DFT results

formula; system; theory; remark; magnitude of the vacuum-level step across the film [eV]; ionization energy shift with respect to the bare film (referenced to the bulk band edge, average of both faces) [eV]
isolated slab with 6 metal-atom layers built from bulk ferroelectric Pca21 ZrO2 in the (010) orientation; polar axis c, with 1 H2O taken up on each face per 27 Å² cell; HSE06 on r²SCAN+rVV10 geometries; "not checked against measurements; sensitive to the arrangement of H"; 0.00; -0.70